Computed values

We ran r²SCAN on the Al<sub>Hf</sub>–Zr<sub>Hf</sub> complex in baddeleyite-type hafnium oxide (charge -1) (remark: such values missed their lab check, which had only other elements) and found that its initial-state Hf 4f BE shift vs. pristine bulk (one atom, 2.8 Å from defect center) is -0.38 eV, its initial-state Hf 4f BE shift vs. pristine bulk (one atom, 3.0 Å from defect center) is -0.29 eV and its initial-state Hf 4f BE shift vs. pristine bulk (one atom, 4.6 Å from defect center) is -0.37 eV.